DFT results

In the lab, Si3N4 (amorphous) shows a band gap of 5.0 eV (approximate value). Calculations on β-trisilicon tetranitride (starting from the P63/m structure) with HSE06@PBE yield a calculated band gap Eg of 5.72 eV.
Calculations on HfO2 in P42/nmc (-3% biaxial strain in the (001) plane, other dimensions held) with rSCAN yield an E_strain of 44.81 meV per atom and an avg. in-plane stress (+ = tension) of -22.87 GPa.
With PBE, we obtain for TiSnN2 in R-3m a density of states within about 0.2 eV of the Fermi energy of 0.174 states/eV per atom and a mean Fermi velocity ⟨vF⟩ of 2.852 10⁵ m/s.
Calculations on AlPb2SbO6 in P4/mmm with MACE-MPA-0 (machine-learned potential) yield a min. optical phonon freq. at Γ (imag. as negative) of -26.17 1/cm.